Calculated properties

Q: What does transition-state theory on r²SCAN+rVV10 (no better than guessing on published processes) give for the initial uptake of MoOF4 after the inhibitor (dimethylamino)trimethylsilane (100 Pa; a full layer wherever it stays) on bare Mo(110) surface relative to amorphous SiO2 with 4.1 OH nm⁻² (precursor at 10 Pa) (remark: this method missed its lab check on sticking probabilities; first steps on ideal surfaces, not a film's selectivity; one patch of a glass that a learned potential made; the slab has a lower form; this approach missed its lab check on selectivity; uptake on Mo(110) may be too high)?
A: The log10 of the uptake rate ratio of Mo(110) to SiO2 at 250 °C is 11.2.